Calculated properties

HSE06 on r2SCAN geometries run on amorphous indium-zinc oxide (1:2 In:Zn), O atom (neighbours Zn at 1.88 Å (which has 4 O), Zn at 2.04 Å (4 O), In at 2.24 Å (6 O), In at 2.30 Å (5 O); 2.37 Å from the defect) at interstitial H (charge -1; as H on metal; nearest metals Zn at 1.6 Å, In at 1.8 Å, Zn at 2.4 Å, Zn at 2.9 Å and Zn at 3.1 Å) (remark: such values missed their lab check; a learned potential made the glass; usually not the lowest form at this charge) finished: ¹⁷O QCC (C_Q) = 3.64 MHz, EFG asymmetry parameter η = 0.49
PBEsol run on one silver atom adsorbed on a 1T-phase ZrS2 monolayer (remark: the same calculation in r2SCAN+rVV10 missed its lab check on metal adatoms) finished: atomic adsorption energy with respect to the isolated atom (negative means binding) = -2.014 eV
rev-vdW-DF2 run on pristine W(110), band of the W-O stretch of O bonded to C and W (mixed with the symmetric W-C stretch of C bonded to O, Ru and two W; one mode per cell) at the reacting site after the step Ru(dmbd)(CO)3 → Ru(dmbd)(CO)2* + CO* (dmbd = 2,3-dimethylbutadiene), cell covering 1.1 square nanometres (remark: the product may have lower forms) finished: average bond length for the stretching mode = 2.139 Å
r²SCAN run on hexagonal ruthenium (Ru) (P63/mmc), cleavage fracture on a (0001) plane decorated with Ge_Ru substitutional defects, Ge coverage 3.95 atoms nm⁻² or 1 per 4 primitive 1×1 cells, no net cell charge, cleavage through a 2.13 Å interlayer gap (remark: not checked against measurements; r2SCAN probably overstates the clean faces' magnetism) finished: rigid ΔW_sep per Ge atom (doped minus pure crystal) = -1.69 eV, critical cleavage stress σc for rigid separation = 33.5 GPa, relative change in peak traction with respect to the pure crystal = -15.5 %